First-principles data

1. substitutional S at the Ni site 1.6 Å below the Ni/Si-terminated NiSi(010) surface, lattice parameters b < a < c: r2SCAN+rVV10 on rescaled rev-vdW-DF2 geometries (remark: the same calculation in rev-vdW-DF2 missed its lab check on pure metals; metastable, as the impurity lies over 1 eV lower away from the site) E_f(S_Ni) referenced to H₂S(g) − H₂(g) and to FM bulk Ni 2.80 eV, impurity segregation energy, E(this site) − E(same site type 5.0 Å deep) -0.75 eV